Calculated properties

## 4H-SiC, O–Be complex (O(i)–Be(Si)), 4H polytype, charge -2, Cs symmetry, local vibrational mode: the 5th highest of 5, in a phonon gap
r²SCAN results
fraction of the mode's kinetic energy on a C atom 1.87 Å from the defect's Be atom (larger fraction of 2 such atoms): 0.34
kinetic energy fraction of the mode localized on the smaller contributor of the 2 C neighbors at 1.87 Å from the defect Be: 0.28
fraction of the mode's kinetic energy localized on the defect's Be atom: 0.10

## alpha-quartz SiO2 in P3221, #154, Li–B complex (Li(i)–B(Si)), charge 0, C1 but nearly C2 symmetry, local vibrational mode: the 4th highest of 4, in a phonon gap
r²SCAN results
remark: may lie within the host's longitudinal optical band
fraction of the mode's kinetic energy on an O atom 1.44 Å from the defect's B (smaller fraction of 2 such atoms): 0.02
polar angle θ of the displacement relative to c (defect B): 88 degrees

## Si, H–Fe complex (H(i)–Fe(i)), charge +1, Cs symmetry, local vibrational mode: the highest of 2, mainly a stretch of Si-H
r²SCAN results
fraction of the mode's kinetic energy localized on the defect's H atom: 0.98
fraction of the mode's kinetic energy on a Si atom 1.64 Å from the defect's H atom: 0.02
angle between ⟨111⟩ and the displacement of the defect H atom: 15 degrees

## monoclinic HfO2, H–Ba complex (H(i)–Ba(Hf)), charge -3, C1 symmetry, local vibrational mode: the 3rd highest of 3
r²SCAN results
remark: may depend on the cell's size and k-points
fraction of the mode's kinetic energy localized on the defect's H atom: 0.80
normalized kinetic energy distribution (KED) weight in the mode for a neighboring O atom 2.28 Å away from the defect's H: 0.09
normalized kinetic energy distribution (KED) weight in the mode for a neighboring O atom 2.23 Å away from the defect's H: 0.04

## wurtzite GaN in P63mc, Ge on Ga's site next to interstitial H, charge 0, Cs symmetry, local vibrational mode: the highest of 3, mainly a stretch of Ge-H
r²SCAN results
fraction of the mode's kinetic energy localized on the defect's H atom: 0.98
polar angle θ of the displacement relative to c (defect H): 72 degrees

## alpha-Al2O3 in R-3c, interstitial H next to interstitial H, charge +2, C1 symmetry, local vibrational mode: the highest of 6, mainly a stretch of O-H
r²SCAN results
fraction of the mode's kinetic energy on the other of the two defect H atoms: 0.93
normalized kinetic energy distribution (KED) weight in the mode for a neighboring O atom 0.99 Å away from the defect's H: 0.06
vibration angle from the c-axis for the other defect H atom: 37 degrees

## beta-Si3N4, Si–Mg complex (SiN–MgSi), charge -2, C1 but nearly Cs symmetry, local vibrational mode: the highest of 4 found about its light atoms, mostly of atoms other than the defect's Mg
r²SCAN results
remark: further local modes may be missing
normalized kinetic energy distribution (KED) weight in the mode for a neighboring N atom 1.88 Å away from the defect's Mg: 0.74
kinetic energy fraction of the mode localized on a Si atom near the defect: 0.10

## InGaZnO4 in P2/m, #10, O–Al complex (O(i)–Al(Ga)), Ga and Zn ordered in rows, charge +1, C1 but nearly Cs symmetry, local vibrational mode: the 2nd highest of 3
r²SCAN results
remark: may lie within the host's longitudinal optical band
normalized kinetic energy distribution (KED) weight in the mode for a neighboring O atom 1.80 Å away from the defect's Al: 0.33
fraction of the mode's kinetic energy localized on the defect's Al atom: 0.25
normalized kinetic energy distribution (KED) weight in the mode for a neighboring O atom 1.81 Å away from the defect's Al: 0.19

## AlAs, Si–O complex (SiAl–OAs), charge +1, C3v symmetry, local vibrational mode: the 3rd highest of 5, in a phonon gap
r²SCAN results
fraction of the mode's kinetic energy localized on the defect's O atom: 0.57
kinetic energy distribution (KED) fraction for the most strongly contributing of 3 Al atoms located 1.92 Å from the defect O: 0.06
kinetic energy distribution (KED) fraction for the 2nd most contributing of 3 Al atoms located 1.92 Å from the defect O: 0.06
fraction of the mode's kinetic energy on an Al atom 1.92 Å from the defect's O (3rd largest fraction among 3 such atoms): 0.06
angle between ⟨111⟩ and the displacement of the defect O atom: 0 degrees

## ordered Hf0.5Zr0.5O2 in Pc, #7, H–Al complex (H(i)–Al(Zr)), polar orthorhombic phase, Hf and Zr in alternate (001) planes, charge 0, C1 symmetry, local vibrational mode: the 2nd highest of 2 found about its light atoms, a bend or wag of H across its bond to O
r²SCAN results
remark: further local modes may be missing
fraction of the mode's kinetic energy localized on the defect's H atom: 0.94
normalized kinetic energy distribution (KED) weight in the mode for a neighboring O atom 0.98 Å away from the defect's H: 0.04

## ZnO, N–Li complex (NO–LiZn), charge -1, C3v symmetry, local vibrational mode: the 3rd highest of 4, degenerate, in a phonon gap
r²SCAN results
squared amplitude of the normalised mass-weighted eigenvector on a Zn atom 1.92 Å from the defect N, 3rd largest of 3 such values: 0.04
polar angle θ of the displacement relative to c (defect N): 0 degrees